With HSE06, we obtain for an O vacancy with added 2 H near the interface of SiO2 on the polar faces of 4H-SiC (d = 0.9 Å into a-SiO2 from interface 1, 4H-SiC(0001) Si face / a-SiO2) (remark: one site in one model; not checked against measurements) a binding energy (positive if bound) relative to 2 separate atoms of interstitial H 4.1 Å into the amorphous SiO2 (Fermi level at mid-gap of 4H-SiC) of 2.22 eV and a binding energy (positive if bound) relative to 2 separate atoms of interstitial H 4.1 Å into the amorphous SiO2 (Fermi level at the CBM of 4H-SiC) of 2.34 eV. With HSE06, we obtain for O vacancy decorated with 2 H atoms near the amorphous SiO2/amorphous InGaZnO4 interface (d_int = 0.3 Å (in a-SiO2, from interface #1)) (remark: one site in one model; a nearby site is lower; a lower state of another sort isn't counted; not checked against measurements) a dissociation energy into 2 separate interstitial H atoms 4.1 Å into amorphous SiO2 (positive if bound), Fermi level at the conduction band minimum of amorphous InGaZnO4 of 2.46 eV.